## Si dangling bond (backed by two Si and one O) with Sb in place of the Si near the interface of SiO2 on Si0.75Ge0.25(001) strained to Si, 0.8 Å into the Si0.75Ge0.25 from interface 2
HISS results
remark: one site in one model; not checked against measurements
passivation reaction energy (negative if exothermic) exchanging atoms with rhombohedral Sb and Si (Fermi level at mid-gap of Si0.75Ge0.25): 0.40 eV